DFT results

Formula, Symmetry, System, Method, Result, measured
chalcopyrite CuGaSe2, -, at 1 GPa, GGA-PBEsol, C33 100.2 GPa; C44 42.16 GPa; Poisson's ratio (Hill) 0.321; polycrystalline longitudinal sound velocity 4.521 km s⁻¹; transverse wave speed cT in a polycrystalline solid 2.322 km s⁻¹; ΘD (elastic) 279.6 K, "CuGaSe2 (chalcopyrite, I-42d) at ambient pressure: Debye temperature = 275 K"
HfTiVN3, P3m1, -, HSE, C33 499.6 GPa; C44 205.3 GPa; Poisson's ratio (Hill) 0.247; polycrystalline longitudinal sound velocity 7.431 km s⁻¹; transverse wave speed cT in a polycrystalline solid 4.307 km s⁻¹; ΘD (elastic) 664.0 K, -
ordered In0.5Sc0.5BN2, #121, -, GGA-PBEsol, C33 466.9 GPa; C44 22.18 GPa; Poisson's ratio (Hill) 0.376, -
Ag2Ru5, #139, -, r²SCAN, C33 280.6 GPa; C44 97.40 GPa; Poisson's ratio (Hill) 0.290; polycrystalline longitudinal sound velocity 5.476 km s⁻¹; transverse wave speed cT in a polycrystalline solid 2.978 km s⁻¹; ΘD (elastic) 404.9 K, -